First-principles data

DFT (r2SCAN) predicts that the neutral O self-interstitial in LiNiSO4F in P-1, triclinic (32-atom cell) has a net spin magnetisation per cell of 0.000 Bohr magnetons and a highest spin magnetic moment among all atomic sites of 1.734 Bohr magnetons.

r2SCAN+D4 predicts that a neutral N-on-Ag antisite in AgCN4H4 in P-1, triclinic (40-atom cell) has a net spin magnetisation per cell of 2 Bohr magnetons.

DFT (PBEsol) predicts that Ni substituting for Au in RbKAuSb in Amm2 (1 in 8) has a net spin magnetisation per cell of 1 Bohr magnetons and a highest spin magnetic moment among all atomic sites of 0.611 Bohr magnetons.

hybrid DFT (HSE06) gives Si substituting for As in Ga4NP2As in P-4m2 (1 in 4) (remark: doubtful) a net spin magnetisation per cell of 1 Bohr magnetons.